1. tetragonal O6 Pb1 Sr1 Ti2 (P4/mmm), P = 20 GPa: HSE06 calculated band gap 2.53 eV [experiment: Pb0.5Sr0.5TiO3 (alloy): optical gap = 3.55 eV (film)]